Computed values

Mg4AuBi2Sb3 (Pm), +1.2% uniaxial strain along [100] by PBE → atomic volume 31 Å³/atom